{"compound": "Zn3BeS4", "space_group": "No. 160", "system": "neutral Zn vacancy (V(Zn))", "method": "r2SCAN", "vacancy-induced Δμ_tot [μB]": 0.00}
{"compound": "Ni2Ga3", "space_group": "No. 156", "system": "neutral Ni vacancy (V(Ni))", "method": "r2SCAN", "vacancy-induced Δμ_tot [μB]": 0.00}
{"compound": "Na3Sr2NbO6", "space_group": "No. 70", "system": "neutral Nb vacancy (V(Nb))", "method": "r2SCAN", "vacancy-induced Δμ_tot [μB]": 3}
{"compound": "Ir2FeAl", "space_group": "No. 225", "system": "neutral Fe vacancy (V(Fe))", "method": "r2SCAN", "vacancy-induced Δμ_tot [μB]": -3.46}
{"compound": "CeFeGe2", "space_group": "P21/m", "system": "neutral Fe vacancy", "method": "r2SCAN", "vacancy-induced Δμ_tot [μB]": -3.31}
{"compound": "KCdAs", "space_group": "No. 129", "system": "neutral Cd vacancy (V(Cd))", "method": "r2SCAN", "vacancy-induced Δμ_tot [μB]": 0.00}
{"compound": "Ni7Pt4", "space_group": "P-1", "system": "neutral Ni vacancy", "method": "r2SCAN", "vacancy-induced Δμ_tot [μB]": -0.67}
{"compound": "SrLa2Al3O9", "space_group": "No. 164", "system": "neutral O vacancy (V(O))", "method": "r2SCAN", "vacancy-induced Δμ_tot [μB]": -3.88}